{"formula": "V₃RuNi₃Si₅", "sg": "#160", "case": "Cr_V defect (site 2 of 3), 1 out of 9", "xc": "PET-OMat-S (machine-learned potential)", "ΔE_sub [eV]": 0.19}